Calculated properties

When an O vacancy holding one H (charge 0; as H on metal; the missing O was bonded to 1 Ga and 2 Zn; nearest metals Ga at 1.6 Å, Zn at 1.9 Å, Zn at 1.9 Å, Zn at 2.9 Å and Ga at 3.2 Å) in amorphous Ga-Zn oxide (Ga:Zn = 1:5) is calculated with DFT-r2SCAN (remark: not checked against measurements; a learned potential made the glass; it may ionize in a larger cell; this form is never the stable one in HSE06), the rms width of the whole ESR spectrum from In, Ga and H hyperfine coupling is 69.7 mT, the rms width of the whole ESR spectrum from In, Ga and H hyperfine coupling with the dominant nucleus omitted is 3.9 mT and the normalized participation ratio of the spin density (~150-atom cell) is 0.059.
When an O vacancy holding one H (charge 0; as H on metal; the missing O was bonded to 3 Ga; nearest metals Ga at 1.5 Å, Ga at 2.9 Å, Ga at 3.1 Å, Ga at 3.2 Å and Ga at 3.3 Å) in a-GaZnO (Ga:Zn = 5:1) is calculated with LAK on r²SCAN geometries (remark: not checked against measurements; a learned potential made the glass; this form is never the stable one in HSE06), the rms width of the whole ESR spectrum from In, Ga and H hyperfine coupling is 70.4 mT, the rms width of the whole ESR spectrum from In, Ga and H hyperfine coupling with the dominant nucleus omitted is 24.9 mT and the normalized participation ratio of the spin density (~170-atom cell) is 0.042.
We ran HSE06 on r²SCAN geometries on an O vacancy holding one H (charge 0; as H on metal; the missing O was bonded to 1 Ga and 2 Zn; nearest metals Ga at 1.9 Å, Zn at 2.0 Å, Zn at 2.3 Å, In at 2.8 Å and Zn at 3.5 Å) in amorphous InGaZnO_x (In/Ga/Zn molar ratio 1/1/4) (remark: not checked against measurements; a learned potential made the glass; it may ionize in a larger cell; this form is never the stable one in HSE06) and found that its rms width of the whole ESR spectrum from In, Ga and H hyperfine coupling is 509.3 mT, its rms width of the whole ESR spectrum from In, Ga and H hyperfine coupling with the dominant nucleus omitted is 5.9 mT and its normalized participation ratio of the spin density (~160-atom cell) is 0.028.
We ran HSE06 on r²SCAN geometries on an O vacancy with one H 4.7 Å away (charge 0; as H on metal; the missing O was bonded to 1 In and 2 Zn; the metals nearest to the vacant site are In at 1.6 Å, Zn at 2.2 Å, Zn at 2.4 Å, Zn at 3.1 Å and Ga at 3.4 Å) in amorphous In-Ga-Zn oxide (In:Ga:Zn = 1:1:2) (remark: not checked against measurements; a learned potential made the glass; it may ionize in a larger cell; this form is never the stable one in HSE06) and found that its rms width of the whole ESR spectrum from In, Ga and H hyperfine coupling is 371.4 mT, its rms width of the whole ESR spectrum from In, Ga and H hyperfine coupling with the dominant nucleus omitted is 26.5 mT and its normalized participation ratio of the spin density (~160-atom cell) is 0.038.
We ran DFT-r2SCAN on an O vacancy with one H 4.3 Å away (charge 0; as H on metal; the missing O was bonded to 3 Ga; the metals nearest to the vacant site are Ga at 1.7 Å, Zn at 2.0 Å, In at 2.1 Å, Ga at 3.1 Å and Zn at 3.4 Å) in amorphous InGaZnO_x (In/Ga/Zn molar ratio 1/4/1) (remark: not checked against measurements; a learned potential made the glass; this form is never the stable one in HSE06) and found that its rms width of the whole ESR spectrum from In, Ga and H hyperfine coupling is 117.5 mT, its rms width of the whole ESR spectrum from In, Ga and H hyperfine coupling with the dominant nucleus omitted is 72.2 mT and its normalized participation ratio of the spin density (~170-atom cell) is 0.041.
We ran DFT-r2SCAN on an O vacancy holding one H (charge 0; as H on metal; the missing O was bonded to 1 In, 1 Ga and 2 Zn; nearest metals Ga at 1.6 Å, In at 2.0 Å, Zn at 2.6 Å, Zn at 2.7 Å and Zn at 2.7 Å) in amorphous InGaZnO_x (In/Ga/Zn molar ratio 5/1/6) (remark: not checked against measurements; a learned potential made the glass; it may ionize in a larger cell; this form is never the stable one in HSE06) and found that its rms width of the whole ESR spectrum from In, Ga and H hyperfine coupling is 176.8 mT, its rms width of the whole ESR spectrum from In, Ga and H hyperfine coupling with the dominant nucleus omitted is 49.7 mT and its normalized participation ratio of the spin density (~160-atom cell) is 0.068.